First-principles data

Q: What does HSE06 give for the (010) surface plane of orthorhombic Co4NiRu [Amm2, #38] (3.8 Å slab) (remark: doubtful)?
A: The work function φ is 4.3 eV.

Q: What does r2SCAN give for a silver-for-bismuth substitution (Ag_Bi) (6-fold site) in pilsenite (Bi4Te3) (1 out of 16)?
A: The a-axis lattice constant is 4.436 angstrom, the c is 43.13 angstrom, the mean dopant–neighbour distance over the 6 closest atoms is 3.112 angstrom and the relative change in mean atomic volume is -2.652 %.